Calculated properties

surface step H2* + Cl* → HCl* + H* on the mixed Al/Co-terminated CoAl(110) surface carrying 7.7 preadsorbed Cl per nm², 0.91 nm² cell | rev-vdW-DF2 (remark: this method missed its lab check on clean surfaces' barriers; it may split as it lands; DFT didn't follow the whole path) | activation energy relative to the separately adsorbed reactants 0.87 eV
anatase (titanium(IV) oxide), Cr_Ti center, charge +1, spin 1/2, about Cs symmetry, nucleus: O with 3 Ti at 1.92 to 2.00 Å, 4.1 Å from the atom with the most spin, mean of 2 alike | PBEsol on HSE06 geometries | ¹⁷O hyperfine coupling (A_xx + A_yy + A_zz)/3 0.24 MHz | ¹⁷O anisotropic hfi parameter (A∥ − a)/2 0.24 MHz | ¹⁷O NQCC -0.87 MHz | ∫(ρ↑ − ρ↓) dV over the atom's Voronoi cell -0.002 electrons
Si(100)-(2×1) passivated with one Cl per dimer atom (two per dimer), etch step (*Si)2(*SiCl)SiCl + H(g) → (*Si)(*SiCl)SiHCl + *Si• (H• breaking the Si-Si back bond), 1.18 nm² cell | r²SCAN+rVV10 | bond length of the newly formed Si–H bond in the product state 1.49 Å
In-Ga-O in the amorphous phase (In:Ga at. ratio 1:2), H atom (neighbours Ga at 1.58 Å (which has 3 O); nearest O at 2.69 and 2.90 Å) at an O vacancy holding one H (charge 0; as H on metal; the missing O was bonded to 1 In and 2 Ga; nearest metals Ga at 1.7 Å, In at 2.1 Å, Ga at 2.4 Å, In at 3.0 Å and Ga at 3.6 Å) | LAK on r²SCAN geometries (remark: not checked against measurements; a learned potential made the glass; it may ionize in a larger cell; this form is never the stable one in HSE06) | isotropic ¹H HFCC 71.4 MHz | ¹H HFCC (smallest-magnitude principal component) 66.7 MHz | A_mid(¹H) (hyperfine principal value of intermediate magnitude) 68.9 MHz | largest-magnitude principal value of the ¹H hyperfine tensor 78.8 MHz
amorphous multicomponent oxide with In, Ga and Zn cations in a mole ratio of 1:1:4, O atom (bonded to 1 In, 1 Ga and 1 Zn; 3.47 Å from the defect) at an O vacancy holding one H (charge -1; as H on metal; the missing O was bonded to 1 Ga and 2 Zn; nearest metals Zn at 1.4 Å, Ga at 1.8 Å, Zn at 2.0 Å, Zn at 3.4 Å and In at 3.6 Å) | HSE06 on r²SCAN geometries (remark: such values missed their lab check; a learned potential made the glass; it may ionize in a larger cell; metals trap two of the electrons, and in HSE06 such forms are almost never as stable as charge +1) | oxygen-17 quadrupolar coupling C_Q -3.41 MHz
TaC (tantalum(IV) carbide) in No. 225, iron interstitial migration | r²SCAN (remark: not checked against measurements) | migration barrier in all three dimensions 2.06 eV | formation energy of the highest transition state for Fe migration, referenced to bulk Fe 7.75 eV
Ge4SeS3 in P-1, interstitial Ag, an ordered alloy | r²SCAN+rVV10 | r_min(Ag–Ge), charge state q = +1 2.46 Å | r_min(Ag–Ge), charge state q = -1 2.45 Å
SiF3N(CH3)2 adsorbed on Ni/Si-terminated NiSi(010) (axes b < a < c) | rev-vdW-DF2 (remark: this method missed its lab check on binding energies) | ΔG_ads (harmonic approximation, 200 °C, 10 Pa) 0.80 eV | ΔG_ads (harmonic approximation, 300 °C, 10 Pa) 1.08 eV | ΔG_ads (harmonic approximation, 400 °C, 10 Pa) 1.35 eV
reaction MoCp2Cl2* → MoCp2Cl* + Cl* on Mo(110) precovered with 11.4 Si per nm², 1.75 nm² cell | harmonic transition-state theory on rev-vdW-DF2 (remark: this method missed its lab check on clean surfaces' barriers; may be too fast, as any rise to the separated fragments isn't counted) | log10 of the probability of reaction per surface impingement from the gas at 300 °C 0.0
Ru2Al3 in I4/mmm, free-standing 0.87 nm thick (110) film, 4 atomic layers, 300 K, current along [1-1-1] | PBEsol + non-self-consistent spin-orbit coupling on rescaled r²SCAN geometries (remark: not checked against measurements) | ballistic electrical conductance per unit transverse length 4.87 G₀/nm | ballistic conductance per unit cross-sectional area 0.434 ×10¹⁵ S/m² | ballistic conductance per unit area relative to bulk 1.37 | relative conductivity σ/σ_bulk (constant-τ approximation, same τ for both) 1.01
oxidative addition reaction MoCl4 + Cl2 → MoCl6 in the gas phase | ωB97M-V on a saddle from the learned potential OrbMol-v2 (remark: not checked against measurements; DFT didn't confirm this saddle) | singlet transition-state energy without ZPE relative to the free reactants 90.6 kJ mol⁻¹
Si on Ga's site with added H near the interface of SiO2 on the polar faces of GaN, 3.3 Å into the GaN from interface 1, the Ga face, (0001), of GaN against SiO2 | HSE06 (remark: one site in one model; not checked against measurements) | E_bind(H) referenced to H interstitial 4.8 Å deep in GaN, E_F at valence-band maximum of GaN, positive for binding 0.32 eV | E_bind(H) w.r.t. H_i 4.8 Å into GaN, positive if bound, E_F = E_midgap of GaN 0.32 eV | energy gained by moving H from an interstitial site 4.8 Å into GaN to the bound site, E_F at the conduction-band edge of GaN 0.75 eV